Simulation summary

formula, symmetry, system, theory, remark, IP [eV], measured
F1 H3 K4, I4/mmm, "(100) surface, 11.0 Å film", r²SCAN, -, 3.96, -
4H-gallium(II) selenide, -, "two-dimensional structure, 1 layer", PBEsol+D3(BJ), -, 5.92, GaSe (phase not stated): ionisation energy = 5.4 eV
ordered HfS₀.₅Se₁.₅, -, "tellurium replacing selenium (site 1 of 3) in a sheet, 1 in 18", HSE, -, 6.13, -
Br5 Ca4 P1, C2/m, "(010) surface, 8.3 Å film", r²SCAN, -, 4.36, -
F3 Li2 Rb1, I4/mmm, "(100) surface, 9.6 Å film", r2SCAN+D3(BJ)-ATM, -, 7.18, -
As2 Mg1, -, "thin (001)-oriented layer, about 8 Å thick", r²SCAN, -, 4.62, -
half-Heusler ThRhSb, -, "(110) surface, 11.7 Å film", GGA-PBEsol, -, 3.56, -
Mg1 Rb1 Sb1, P4/nmm, "(100) surface, 7.3 Å film", LDA, -, 3.80, -
Hf1 S1 Se1, -, two-dimensional structure, HSE, -, 6.40, -
Al2 As1 In1 Sb2, Imm2, "(010) surface, 12.9 Å film", TASK, -, 5.18, -
Cs1 K1 O1, C2/m, "(001) surface, 20.3 Å film", PBEsol+D3(BJ), -, 1.99, -
Cl3 F1 Rb2 V1, Immm, "(100) surface, 4.2 Å film", GGA-PBEsol, not the ground state, 2.70, -
MgSc2MnO6, R-3, "(11-20) surface, 10.5 Å film", r2SCAN+rVV10, -, 5.98, -
Cl2 Rb1, I4/mmm, "(100) surface, 6.7 Å film", r²SCAN, -, 5.28, -
Ca1 Cu2 Mg1 P2, P-3m1, "(11-20) surface, 5.9 Å film", r²SCAN, -, 3.92, -
Al4 As3 In1 Sb2, Cm, "(010) surface, 6.3 Å film", HSE, -, 5.55, -
Ge2 Sn1, I-4m2, "(100) surface, 4.2 Å film, hydrogen-capped", HSE, -, 5.12, -
Al2 As3 B1, I-4m2, "(100) surface, 7.5 Å film", LDA, -, 4.98, -
F2 O6 P2 Zr1, -, two-dimensional structure, r2SCAN+D3(BJ)-ATM, -, 8.30, -
MoO2, Fm-3m, "(110) surface, 8.7 Å film", r2SCAN+D3(BJ)-ATM, -, 4.20, -
H2 O6 P2 Zr1, P-3, "two-dimensional structure, 1 layer", r2SCAN+D3(BJ), -, 7.21, -
Ba1 Cl4 Pb1, P4/mmm, "(101) surface, 16.3 Å film", r²SCAN, -, 7.26, -
RbNaHg2Br6, R-3, "(11-20) surface, 14.2 Å film", vdW-DF2, "doubtful: the cells may differ in a second way, such as a distortion that only some of them made, so their differences needn't come from the stated change", 7.07, -
Ga1 In2 P2 Sb1, I-4m2, "(100) surface, 10.5 Å film", SCAN+rVV10, -, 4.67, -
Au2 Se4 Si1 Sr1, I222, "(010) surface, 19.3 Å film", GGA-PBEsol, -, 4.89, -
K2 O5 S2, P2₁/m, "(010) surface, 12.3 Å film", r²SCAN, -, 5.82, -
Ca1 O3 Sn2, Pnma, "two-dimensional structure, 1 layer", LDA, -, 5.14, -
Mo1 N3 Y1, Pmc2₁, "(110) surface, 12.1 Å film", HSE, -, 6.63, -
Bi5 S3 Sb1 Te6, -, "selenium replacing tellurium (site 2 of 6) in a sheet, 1 in 12", HSE12s, doubtful, 5.53, -
Cs4 O4 Ru1, I4/m, "(001) surface, 8.8 Å film", r2SCAN+D3(BJ)-ATM, not the ground state, 2.32, -
Na2LiCoH6, P-3m1, "(11-20) surface, 5.0 Å film", r2SCAN+rVV10, -, 4.43, -
Al1 F6 Li1 Rb2, P-3m1, "(11-20) surface, 8.8 Å film", HSE, -, 8.74, -